Calculated properties

BaIr in P63/mmc, Pt_Ir (site 1 of 2), sublattice concentration 1/16 by HSE06 (remark: doubtful: the cell isn't fully relaxed) => density of states within about 0.4 eV of the Fermi level 0.773 states/eV per atom
Be4B in P4/nmm by PBEsol => density of states within about 0.4 eV of the Fermi level 0.089 states/eV per atom
Zr5S8 in R-3m, Te_S (4-fold site), sublattice concentration 1/32 by BEEF-vdW (remark: doubtful: the cells may differ in a second way, such as a distortion that only some of them made, so their differences needn't come from the stated change) => density of states within about 0.4 eV of the Fermi level 0.415 states/eV per atom
CsVS3 in P-1, Ba_Cs, Ba doping level: 16.7% by PBEsol => density of states within about 0.4 eV of the Fermi level 0.326 states/eV per atom, spin polarisation near the Fermi level -3.34 %, net spin moment of the cell 2.905 μB, largest spin moment on one atom 0.773 μB
Al5P4Sb in C2/m by PBEsol => density of states within about 0.4 eV of the Fermi level 0.255 states/eV per atom
Hf2CN in Pmm2, O substituting for N (site 3 of 4), 1 in 8 by PBEsol => density of states within about 0.4 eV of the Fermi level 0.204 states/eV per atom
LaYNi4Sn2 in P-6m2 by BEEF-vdW => density of states within about 0.4 eV of the Fermi level 0.694 states/eV per atom
NiSn4 in P4/nbm, Al_Sn, Al doping level: 12.5% by HSE06 (remark: doubtful: this method may have relaxed the cell to another structure than the given one) => density of states within about 0.4 eV of the Fermi level 0.335 states/eV per atom
SnGe3Si10 in R3m, Sb_Ge (site 2 of 3), sublattice concentration 1/9 by SOGGA => density of states within about 0.4 eV of the Fermi level 0.166 states/eV per atom
Pt3B in P6322, O_B, sublattice concentration 1/6 by MVS => density of states within about 0.4 eV of the Fermi level 0.481 states/eV per atom
SrIrO4 in C2/c by EV93 => density of states within about 0.4 eV of the Fermi level 0.739 states/eV per atom
Ti2Mo2Rh in I4/mmm, Hf_Mo, sublattice concentration 1/10 by HSE12s => density of states within about 0.4 eV of the Fermi level 0.404 states/eV per atom
Ti3Cu4In in P4/mmm, Zn substituting for In, 1 in 4 by PBEsol => density of states within about 0.4 eV of the Fermi level 0.879 states/eV per atom, spin polarisation near the Fermi level 5.99 %, net spin moment of the cell 6.951 μB, largest spin moment on one atom 0.686 μB
Hf3Si in Pm-3n by r2SCAN => density of states within about 0.4 eV of the Fermi level 1.018 states/eV per atom
Sr2MgAu4In3 in C222, Pt substituting for Au (site 1 of 3), 1 in 12 by mBEEF => density of states within about 0.4 eV of the Fermi level 0.462 states/eV per atom
Hf3Zr2TiN6 in P-3m1, B substituting for N (site 3 of 3), 1 in 24 by PBEsol => density of states within about 0.4 eV of the Fermi level 0.317 states/eV per atom